Y2TaNbO8 [C2], -1.5% uniaxial strain along [010] | r2SCAN meta-GGA | a-axis lattice constant: 7.049 Å | b lattice parameter: 10.82 Å | cell parameter along the c axis: 5.093 Å | ρ<sub>calc</sub>: 6.579 g/cm³ | mean nearest-neighbor separation: 1.960 Å | shortest center-to-vertex distance in the Ta coordination polyhedron: 1.869 Å